## RuB2 (Pmmn), (100) surface, 8.6 Å film
DFT (PBEsol) results
surface energy: 2.90 J/m²

## w-indium(III) nitride(11-20) slab, 5.4 Å film
DFT (PBEsol) results
remark: doubtful: it includes the strain energy of another functional's geometry
surface energy: 1.46 J/m²

## orthorhombic CuBa2O3(001) slab (Immm, No. 71), 19.5 Å film
LDA+U results
remark: doubtful: it includes the strain energy of another functional's geometry
surface energy: 0.60 J/m²

## RuCuAl2 (P4/mmm), (110) surface, 4.3 Å film
DFT-LDA results
remark: doubtful: it includes the strain energy of another functional's geometry
surface energy: 2.05 J/m²

## tetragonal Pb2Ru(100) slab (P4_2/mnm, No. 136), 16.8 Å film
DFT (PBE) results
remark: doubtful: it includes the strain energy of another functional's geometry
surface energy: 0.88 J/m²

## orthorhombic In3PAsSb(100) slab (Imm2, No. 44), 8.9 Å film
DFT (r2SCAN) results
surface energy: 0.51 J/m²

## monoclinic Sn6Ge3PbSi2(100) slab (C2, No. 5), 6.6 Å film
RPBE results
remark: doubtful: it includes the strain energy of another functional's geometry
surface energy: 0.58 J/m²

## wurtzite CdSe (P63mc), (10-10) surface, 11.2 Å film
DFT (PBEsol) results
surface energy: 0.30 J/m²

## CdZn2S2Se (I-4m2), (100) surface, 9.9 Å film
Stillinger-Weber (force field) results
surface energy: 0.99 J/m²

## Ca4Bi2O (I4/mmm), (100) surface, 9.4 Å film
DFT-LDA results
remark: doubtful: it includes the strain energy of another functional's geometry
surface energy: 1.02 J/m²

## B31 nickel monosilicide(001) slab, 5.6 Å film
DFT (PBE) results
surface energy: 1.83 J/m²

## monoclinic PbGe5(110) slab (C2/m, No. 12), 8.0 Å film
DFT (PBE) results
surface energy: 0.61 J/m²

## L21 Fe2MnSi(110) slab, 7.8 Å film
DFT-LDA results
remark: doubtful: it includes the strain energy of another functional's geometry
surface energy: 2.90 J/m²

## ferroelectric lithium tantalate(11-20) slab, 5.1 Å film
DFT (PBE) results
remark: doubtful: it includes the strain energy of another functional's geometry
surface energy: 0.98 J/m²

## tetragonal Al2NiRu(110) slab (P4/mmm, No. 123), 8.4 Å film
DFT (PBE) results
remark: doubtful: it includes the strain energy of another functional's geometry
surface energy: 1.91 J/m²

## In2PAs (R3m), (11-20) surface, 10.7 Å film
DFT (PBE) results
surface energy: 0.50 J/m²